DFT results

1. RbBa2Bi2O7 (I4/mmm), (001) surface: r2SCAN work function 2.5 eV
2. trigonal TiV2 (P-3m1), (01-11)-oriented surface: r2SCAN+rVV10 work function 4.6 eV
3. orthorhombic Cu2In2Pd5 (Cmmm), (100)-oriented surface: r2SCAN work function 4.5 eV
4. orthorhombic Co2Ga3Mn5V2 (Immm), (101)-oriented surface: r2SCAN work function 3.8 eV
5. UW4C4 (I4/m), (121) surface: r2SCAN work function 4.5 eV
6. cubic AgHf3 (Pm-3m), (311)-oriented surface: r2SCAN work function 3.7 eV
7. monoclinic Ag2AuGe2P6Si3 (Cm), (010)-oriented surface: r2SCAN work function 5.3 eV
8. cubic AlCa3O (Pm-3m), (211)-oriented surface: r2SCAN work function 2.8 eV
9. ThIrSb3 (Pbcm), (100) surface: r2SCAN work function 4.5 eV
10. Ag (Fm-3m), (211) surface: r2SCAN work function 4.2 eV; vs experimental value: Ag (Fm-3m): work function 4.3 eV (bulk)
11. cubic Au2LiSn (Fm-3m), (331)-oriented surface: r2SCAN work function 4.1 eV
12. monoclinic Hf7Mg5N14Zr2 (C2/m), (171)-oriented surface: r2SCAN work function 2.2 eV
13. orthorhombic MoN2Y (Pnma), (111)-oriented surface: r2SCAN work function 3.4 eV
14. rhombohedral Hf3O (R-3c), (10-10)-oriented surface: r2SCAN work function 3.2 eV
15. orthorhombic NO7Sc8 (Pmmm), (104)-oriented surface: r2SCAN work function 2.3 eV
16. tetragonal Re2TaTi (P4/mmm), (211)-oriented surface: r2SCAN work function 4.3 eV
17. V3W (Fm-3m), (110) surface: r2SCAN work function 4.8 eV
18. Sr3LaCu2Al2O10 (P21), (100) surface: r2SCAN work function 4.7 eV
19. hexagonal CoSiTh (P6_3/mmc), (10-13)-oriented surface: r2SCAN work function 3.2 eV
20. full-Heusler Co2FeSi, (331)-oriented surface: r2SCAN work function 4.4 eV
21. orthorhombic lanthanum nickel carbide (Amm2), (100)-oriented surface, spin polarisation off: r2SCAN work function 2.5 eV
22. V3CoBe3B2 (P-62m), (20-21) surface, no spin: r2SCAN work function 4.6 eV
23. tetragonal AgAl4Na2Si2 (I4/mmm), (001)-oriented surface: r2SCAN work function 2.2 eV
24. Hf3C2N (P-3m1), (01-14) surface: r2SCAN work function 3.0 eV
25. orthorhombic Fe4Si2Tm (Pnnm), (130)-oriented surface: r2SCAN work function 4.2 eV
26. MgPdAs (I4/mmm), (105) surface: r2SCAN work function 4.4 eV
27. LiPtAl2 (Fm-3m), (331) surface: PBEsol work function 3.8 eV
28. Zr2BS (R-3m), (10-17) surface: r2SCAN work function 3.9 eV
29. tetragonal Au2Na4O (P4/nmm), (001)-oriented surface: r2SCAN work function 2.3 eV
30. tetragonal MoSiTc2 (P4/mmm), (311)-oriented surface: PBEsol work function 4.4 eV
31. trigonal Ga2LuPt2 (P-3m1), (01-11)-oriented surface: r2SCAN work function 3.9 eV
32. tetragonal Be2CoNi (P4/mmm), (211)-oriented surface, spin polarisation off: r2SCAN work function 4.8 eV